SiO2(101) surface (α-cristobalite) bearing 4.9 OH/nm² as single silanols, reaction O-Mo(NMe2)3* + H2O → O-Mo(NMe2)2(OH)* + HNMe2 (co-reactant's ligand exchange; following O-H* + Mo(NMe2)4 → O-Mo(NMe2)3* + HNMe2; the grafted Mo is bonded to one O of the surface), in-plane supercell area 1.63 nm² by ωB97M-V//r2SCAN+rVV10 with a CCSD(T) cluster correction (remark: r2SCAN+rVV10 missed its lab check on barriers; a lower path may exist; a structure isn't fully relaxed) -> reverse activation barrier measured from the adsorbed final state 0.45 eV, max(E_j − E_i) over all states i and later states j of the reaction path, including the desorbed state 1.04 eV
amorphous InGaZnO4 (quenching rate = 270 K/ps) containing one interstitial O2 molecule, E_F at the CBM, relative to O2 gas by HSE06 hybrid DFT (remark: a learned potential made the glass; not checked against measurements, and a related check on crystals missed; without dispersion) -> SD of E_f over sites next to voids (q = 0) 0.38 eV, SD of E_f over sites next to voids (q = -1) 0.28 eV, SD of E_f over sites next to voids (q = -2) 0.36 eV
thermal atomic layer deposition of Ru on Ru(0001) from RuF5 and H2, with RuF5 dosed first, doses: 10 Pa for 2 s then 100 Pa for 10 s, with 5 s purges by a mean-field microkinetic model on RPBE//rev-vdW-DF2 (worse than guessing on published processes) (remark: this model missed its lab check; no growth of Ru; that may be false, as this functional puts deposition too far uphill) -> net GPC (Ru, 100 °C) 0.00 atoms/nm², net GPC (Ru, 200 °C) 0.00 atoms/nm², net GPC (Ru, 300 °C) 0.00 atoms/nm², net GPC (Ru, 400 °C) 0.070 atoms/nm²
reactant complex (RC) of the protolysis MoO2Cl2(g) + N2H4(g) → MoO2(NH2NH)Cl(g) + HCl(g), spin multiplicity 1 by ωB97M-V//ωB97X-D3(BJ) (remark: not checked against measurements) -> ΔH_298 with respect to the isolated reactants -82.0 kJ/mol
adsorbate-free Rh(111), reacted SiH2Cl2 (split into Cl2Si (on Rh) and 2 × H (on Rh)), adsorbed at a surface density of 1.01 × 10¹⁴ per cm² by r2SCAN on r2SCAN+rVV10 geometries (remark: other products may be lower) -> electron work function (EWF) with adsorbate 5.22 eV
polar Pca2₁ orthorhombic ZrO2, (001) film with ε_xx = ε_yy = +3% in the film plane, monodomain, index 1 for the long axis, index 3 for the polarization direction relative to fluorite by r2SCAN meta-GGA (remark: not checked against measurements) -> d33,eff of a clamped film along the film normal -7.72 pm/V
zinc-blende ZnS, V_S-V_S complex, most favourable atomic arrangement for each defect charge by r2SCAN meta-GGA (remark: not checked against measurements) -> (2+/0) defect level above the top of the valence band 1.20 eV, pressure coefficient of the (+2/0) transition level relative to the valence band maximum -111 meV/GPa, pressure coefficient of E_C − ε(+2/0) 170 meV/GPa
a free-standing (100) film of 6 cation layers cut from antipolar orthorhombic (Pbca) HfO2, indexed on a 10.0 × 5.2 × 5.0 Å cell, with 2 HCl taken up on each face per 26 Å² cell by r2SCAN+rVV10 (remark: not checked against measurements) -> tensile (+) or compressive (−) surface stress along the cell's 5.04 Å axis -2.15 N/m, surface stress in the in-plane direction orthogonal to the 5.04 Å edge of the surface cell (positive values tensile) -2.80 N/m, absolute off-diagonal component of the surface stress tensor, with one axis along the 5.04 Å cell edge 0.01 N/m
amorphous Si36N22C28H54 (SiCN:H, [H] = 39 at.%), reaction Si-N + HBr → Si-Br + H-N of one molecule with one Si-N bond, one representative 1.77 Å bond, attacked Si coordinated by 3 N and 1 C, leaving N by 3 Si at 118° and 122° to that bond by r2SCAN+rVV10 (remark: the glass is a bond-switching model) -> ZPE(products) − ZPE(free reactant molecule) − ZPE(empty glass) 0.16 eV
β-Si3N4, P_Si-O_i complex, charge 0, spin 1/2, about Cs symmetry, nucleus: O with 1 P at 1.49 Å, part of the defect, 4.48 Å from the atom with the most spin by DD-PBE0 on HSE06 geometries -> isotropic ¹⁷O hyperfine constant A_iso 0.03 MHz, anisotropic part b of the ¹⁷O hyperfine interaction (A∥ = a_iso + 2b) -0.10 MHz, nuclear quadrupole coupling constant of ¹⁷O -4.78 MHz, spin-up minus spin-down electron count in the atom's Voronoi cell 0.000 electrons
amorphous 1:2:1 indium-gallium-zinc oxide, Ga atom (bonded to 4 O; 2.47 Å from the defect) at interstitial H (charge -1; as a hydroxyl; nearest metals Zn at 2.3 Å, Zn at 2.4 Å, Ga at 2.5 Å, In at 2.7 Å and In at 3.0 Å) by r2SCAN meta-GGA (remark: not checked against measurements; a learned potential made the glass; metals trap two of the electrons, and in HSE06 such forms are almost never as stable as charge +1; without the cell's charged background, about 0.2 eV higher per unit of positive charge; with the core hole its sign may differ) -> initial-state Ga 1s core-level binding energy shift relative to the Ga average in the defect-free film -0.30 eV, initial-state gallium 1s core-electron binding energy minus that of the same atom without the defect 0.13 eV
B interstitial at the (110) twin boundary of MnP-type NiSi, solute coverage of 1.47 nm⁻² by r2SCAN meta-GGA (remark: not checked against measurements) -> segregation energy from the same sort of site in bulk NiSi (negative if bound) at the most stable site -0.45 eV
amorphous gallium zinc oxide with an atomic Ga:Zn ratio of 5:1, O atom (bonded to 3 Ga and 1 Zn; 2.59 Å from the defect) at an O vacancy holding one H (charge -1; as H on metal; the missing O was bonded to 3 Ga; nearest metals Ga at 1.5 Å, Ga at 1.7 Å, Ga at 2.1 Å, Ga at 3.2 Å and Ga at 3.4 Å) by r2SCAN meta-GGA (remark: not checked against measurements; a learned potential made the glass; metals trap two of the electrons, and in HSE06 such forms are almost never as stable as charge +1; without the cell's charged background, about 0.2 eV higher per unit of positive charge; with the core hole its sign may differ) -> initial-state O 1s core-level binding energy shift relative to the O average in the defect-free film 0.21 eV, initial-state oxygen 1s core-electron binding energy minus that of the same atom without the defect -0.23 eV
SiGe (F-43m) with Sb on 6.25% of the Si sites (1.5×10²¹ cm⁻³), ordered alloy, periodic array of neutral dopants, at the undoped r2SCAN lattice, no spin-orbit coupling by TASK on r2SCAN geometries (remark: not checked against measurements) -> n/N_D 1
gas-phase reaction SiH3(NEtMe) → SiH2(NEtMe) + H by a collision-limit estimate on CCSD(T)//PBE0-D3(BJ) (remark: not checked against measurements) -> upper-limit estimate of log10(k_∞ / s⁻¹) at T = 200 °C -24.4, upper-limit estimate of log10(k_∞ / s⁻¹) at T = 300 °C -17.2, upper-limit estimate of log10(k_∞ / s⁻¹) at T = 400 °C -12.2
MoCp(CO)(NO) adsorbed on Mo(111) by rev-vdW-DF2 -> d_min(Mo_ads-Mo_surf) 2.64 Å, shortest adsorbate-to-substrate C–Mo bond distance 2.21 Å, shortest adsorbate-to-substrate O–Mo bond distance 2.03 Å, shortest adsorbate-to-substrate N–Mo bond distance 2.11 Å, maximum Mo–C bond distance in the adsorbate 2.38 Å, largest C-C bond length inside the adsorbate 1.44 Å